DFT results

| formula | space group | system | theory | remark | result |
|---|---|---|---|---|---|
| GaTi8N4 | I4/m | interstitial F | DFT (r2SCAN) | - | E_bind (single F interstitial) 2.78 eV; relaxation volume of one F interstitial 8.3 Å3; change in total magnetization of the cell upon insertion of one F atom 0.00 Bohr magnetons |
| β-Rh2As | - | point defect F_i | DFT (r2SCAN) | with the framework broken | E_bind (single F interstitial) -0.51 eV |
| Nb14 S5 | Pnma | point defect F_i | DFT (r2SCAN) | - | E_bind (single F interstitial) 1.97 eV; relaxation volume of one F interstitial 12.0 Å3; change in total magnetization of the cell upon insertion of one F atom 0.00 Bohr magnetons |
| B6 Ba1 Ni12 | R-3m | point defect F_i | DFT (r2SCAN) | - | E_bind (single F interstitial) 0.76 eV; relaxation volume of one F interstitial 11.1 Å3; change in total magnetization of the cell upon insertion of one F atom 0.00 Bohr magnetons |
| Mo3 N1 Zn2 | P4132 | point defect F_i | revTPSS | in a cell of 24 atoms | E_bind (single F interstitial) -0.16 eV; relaxation volume of one F interstitial 11.1 Å3 |
| Al4 C4 Zr1 | P-3m1 | point defect F_i | DFT (r2SCAN) | - | E_bind (single F interstitial) 1.34 eV; relaxation volume of one F interstitial 7.2 Å3; change in total magnetization of the cell upon insertion of one F atom 0.00 Bohr magnetons |
| ordered ScSe0.25S0.75 | Cmmm | point defect F_i | DFT (r2SCAN) | - | E_bind (single F interstitial) 2.91 eV; relaxation volume of one F interstitial 12.6 Å3; change in total magnetization of the cell upon insertion of one F atom 0.00 Bohr magnetons |
| N6 Zr5 | C2/m | point defect F_i | DFT (r2SCAN) | - | E_bind (single F interstitial) 1.94 eV; relaxation volume of one F interstitial 10.5 Å3; change in total magnetization of the cell upon insertion of one F atom 0.00 Bohr magnetons |
| Hf1 N1 Zr2 | Cmc21 | point defect F_i | DFT (r2SCAN) | - | E_bind (single F interstitial) 4.20 eV; relaxation volume of one F interstitial 3.0 Å3; change in total magnetization of the cell upon insertion of one F atom 0.00 Bohr magnetons |
| C4 Nb5 Zr1 | C2/m | point defect F_i | DFT (r2SCAN) | - | E_bind (single F interstitial) 2.70 eV; relaxation volume of one F interstitial 3.8 Å3; change in total magnetization of the cell upon insertion of one F atom 0.00 Bohr magnetons |
| ThFeAsN | P4/nmm | interstitial F | DFT (r2SCAN) | - | E_bind (single F interstitial) 2.33 eV; relaxation volume of one F interstitial 18.5 Å3; change in total magnetization of the cell upon insertion of one F atom 1 Bohr magnetons |
| Ba1 Ga2 Mg3 | C2/m | point defect F_i | MS2 | - | E_bind (single F interstitial) 4.58 eV; relaxation volume of one F interstitial 7.8 Å3; change in total magnetization of the cell upon insertion of one F atom 0.00 Bohr magnetons |
| N8 Sc5 Zr3 | R-3m | point defect F_i | DFT (PBEsol) | - | E_bind (single F interstitial) 0.45 eV; relaxation volume of one F interstitial 11.5 Å3; change in total magnetization of the cell upon insertion of one F atom 0.00 Bohr magnetons |
| CaCu4P2 | P42/mnm | interstitial F | DFT (r2SCAN) | - | E_bind (single F interstitial) 1.69 eV; relaxation volume of one F interstitial 13.4 Å3; change in total magnetization of the cell upon insertion of one F atom 0.00 Bohr magnetons |
| C2 Nb1 V2 | R-3m | point defect F_i | DFT (r2SCAN) | - | E_bind (single F interstitial) 1.58 eV; relaxation volume of one F interstitial 9.7 Å3; change in total magnetization of the cell upon insertion of one F atom 0.00 Bohr magnetons |
| Ir1 Si64 | R-3m | point defect F_i | DFT (r2SCAN) | - | E_bind (single F interstitial) 2.97 eV; relaxation volume of one F interstitial 9.3 Å3; change in total magnetization of the cell upon insertion of one F atom 0.00 Bohr magnetons |
| Cu1 Ge64 | R-3m | point defect F_i | DFT (r2SCAN) | - | E_bind (single F interstitial) 2.46 eV; relaxation volume of one F interstitial -0.8 Å3; change in total magnetization of the cell upon insertion of one F atom 0.00 Bohr magnetons |
| ordered Mg0.25Hg0.75Te | P-43m | point defect F_i | r2SCAN+rVV10 | may include the filling of a band | E_bind (single F interstitial) 2.65 eV |
| ordered InAs0.75P0.25 | Pmm2 | point defect F_i | DFT (r2SCAN) | may include the filling of a band | E_bind (single F interstitial) 2.36 eV |
| H-phase Ti2AlN | - | point defect F_i | DFT (r2SCAN) | - | E_bind (single F interstitial) 2.68 eV; relaxation volume of one F interstitial 5.3 Å3; change in total magnetization of the cell upon insertion of one F atom 0.00 Bohr magnetons |
| ordered CdTe0.8Se0.2 | P3m1 | point defect F_i | r2SCAN+rVV10 | may include the filling of a band | E_bind (single F interstitial) 1.97 eV |
| Al6 Pt4 Sm1 | P-6m2 | point defect F_i | DFT (r2SCAN) | 4f moments left out | E_bind (single F interstitial) 1.99 eV; relaxation volume of one F interstitial 9.3 Å3; change in total magnetization of the cell upon insertion of one F atom 0.00 Bohr magnetons |
| N1 Ti1 Zr2 | Immm | point defect F_i | DFT (r2SCAN) | - | E_bind (single F interstitial) 3.77 eV; relaxation volume of one F interstitial 3.0 Å3; change in total magnetization of the cell upon insertion of one F atom 0.00 Bohr magnetons |
| Ge1 N2 Ti4 | Cmcm | point defect F_i | DFT (r2SCAN) | - | E_bind (single F interstitial) 1.96 eV; relaxation volume of one F interstitial 8.7 Å3; change in total magnetization of the cell upon insertion of one F atom 0.00 Bohr magnetons |
| C3 Hf1 Ti2 | Immm | point defect F_i | DFT (r2SCAN) | with one C atom pushed out of its site, with the framework broken | E_bind (single F interstitial) 1.65 eV |
| Nb1 P1 Sc1 | Pnma | point defect F_i | DFT (r2SCAN) | - | E_bind (single F interstitial) 3.79 eV; relaxation volume of one F interstitial 9.2 Å3; change in total magnetization of the cell upon insertion of one F atom 0.00 Bohr magnetons |
| MnFe14Si | Cmmm | interstitial F | DFT (r2SCAN) | - | E_bind (single F interstitial) 0.00 eV; relaxation volume of one F interstitial 16.4 Å3; change in total magnetization of the cell upon insertion of one F atom 2.93 Bohr magnetons |
| MgHf3N | Cmcm | interstitial F | DFT (r2SCAN) | - | E_bind (single F interstitial) 3.87 eV; relaxation volume of one F interstitial 4.6 Å3; change in total magnetization of the cell upon insertion of one F atom 0.00 Bohr magnetons |
| Al4 Si1 | I4/m | point defect F_i | DFT (r2SCAN) | - | E_bind (single F interstitial) 2.34 eV; relaxation volume of one F interstitial 15.1 Å3; change in total magnetization of the cell upon insertion of one F atom 0.00 Bohr magnetons |
| Cr1 P2 | C2/m | point defect F_i | DFT (r2SCAN) | in a cell of 18 atoms | E_bind (single F interstitial) -0.24 eV; relaxation volume of one F interstitial 21.6 Å3 |
| Sb2 Sc3 Te1 | Immm | point defect F_i | DFT (r2SCAN) | - | E_bind (single F interstitial) 3.04 eV; relaxation volume of one F interstitial 9.3 Å3; change in total magnetization of the cell upon insertion of one F atom 0.00 Bohr magnetons |
| monoclinic Pt3Si | - | point defect F_i | DFT (r2SCAN) | with the framework broken | E_bind (single F interstitial) 0.22 eV |